DFT results

- trigonal SrMgZnSb2 in P3m1, #156: r2SCAN with the gap of HSE06, with independent particles optical constant k of the film at 365 nm 2.32, thin-film refractive index (n) at λ = 365 nm 4.09
- ReIr2 in P63/mmc: r2SCAN+rVV10, with independent particles optical constant k of the film at 365 nm 4.30, thin-film refractive index (n) at λ = 365 nm 3.28
- hexagonal TmGeO in P6_3mc, #186: r2SCAN with the gap of HSE06, with independent particles optical constant k of the film at 365 nm 1.82, thin-film refractive index (n) at λ = 365 nm 4.13
- hexagonal W3Ni3B2 in P-62m, #189: r2SCAN, with independent particles optical constant k of the film at 365 nm 3.11, thin-film refractive index (n) at λ = 365 nm 2.89
- orthorhombic SrRhAl3Si3 in Pmm2, #25: r2SCAN, with independent particles optical constant k of the film at 365 nm 2.93, thin-film refractive index (n) at λ = 365 nm 2.86
- bulk Janus 3R-MoSeS: r2SCAN with the gap of HSE06, with independent particles optical constant k of the film at 365 nm 2.33, thin-film refractive index (n) at λ = 365 nm 3.91
- Ruddlesden–Popper Sr3V2O7: r2SCAN+U with the gap of HSE06, with independent particles optical constant k of the film at 365 nm 0.00, thin-film refractive index (n) at λ = 365 nm 2.45
- orthorhombic IrV7O16 in Cmmm, #65: r2SCAN+U, with independent particles optical constant k of the film at 365 nm 1.24, thin-film refractive index (n) at λ = 365 nm 3.07
- orthorhombic WNiB in Pnma, #62: r2SCAN, with independent particles optical constant k of the film at 365 nm 2.92, thin-film refractive index (n) at λ = 365 nm 3.08
- tetragonal W12Si23Bi4As in P4/nmm, #129: r2SCAN, with independent particles optical constant k of the film at 365 nm 2.37, thin-film refractive index (n) at λ = 365 nm 3.73
- triclinic Li7Nb8O24 in P1, #1: r2SCAN with the gap of HSE06, with independent particles optical constant k of the film at 365 nm 0.11, thin-film refractive index (n) at λ = 365 nm 2.29
- AgGe2P3 in Imm2: r2SCAN, with independent particles optical constant k of the film at 365 nm 2.61, thin-film refractive index (n) at λ = 365 nm 3.63